According to HSE06 on r2SCAN geometries, a Zn atom (bonded to 4 O; 2.36 Å from the defect) at an O vacancy holding two H (charge +2; as one H on metal and a hydroxyl; the missing O was bonded to 2 Ga and 1 Zn; nearest metals Ga at 1.8 Å, Zn at 1.9 Å, Ga at 2.0 Å, Ga at 3.2 Å and Ga at 3.4 Å) in a-In–Ga–Zn–O with cation ratio In:Ga:Zn = 1:1:4 (remark: such values missed their lab check; a learned potential made the glass) has a quadrupole coupling C_Q of ⁶⁷Zn of -15.4 MHz.